| Formula | Symmetry | Theory | Theoretical E<sub>gap</sub> [eV] |
|---|---|---|---|
| Ba<sub>23</sub>Sr<sub>6</sub>NiO<sub>30</sub> | P1, no. 1 | PBE0 | 4.32 |
| Ca2BiI | C2/c | HSE06 hybrid DFT | 1.56 |
| Rh<sub>2</sub>Ge<sub>3</sub>Te<sub>3</sub> | Pca2<sub>1</sub>, no. 29 | r2SCAN+rVV10 | 0.33 |
| BiIn<sub>2</sub>O<sub>3</sub>F<sub>3</sub> | P2<sub>1</sub>/c, no. 14 | G0W0 with spin-orbit coupling | 4.09 |
| Mg6NiO8 | Fm-3m | r2SCAN+U | 2.06 |
| PtSeS | P3m1, no. 156 | HSE06 hybrid DFT | 0.55 |
| ordered GaSb<sub>0.5</sub>P<sub>0.5</sub> | Pna2<sub>1</sub>, no. 33 | HSE06 hybrid DFT | 1.42 |
| Mg<sub>5</sub>Mn<sub>2</sub>Fe<sub>3</sub>H<sub>20</sub> | R3, no. 146 | HSE06 hybrid DFT | 3.39 |
| Rb<sub>3</sub>Al<sub>11</sub>O<sub>18</sub> | P-3m1, no. 164 | r2SCAN+rVV10 | 4.17 |
| Hf<sub>2</sub>ZrO<sub>6</sub> | Pca2<sub>1</sub>, no. 29 | HSE06 hybrid DFT | 5.77 |
| CaAg<sub>3</sub>F<sub>6</sub> | Cmmm, no. 65 | HSE06 hybrid DFT | 1.53 |
| MgSc<sub>2</sub>Te<sub>4</sub> | R-3m, no. 166 | G0W0 with spin-orbit coupling | 1.69 |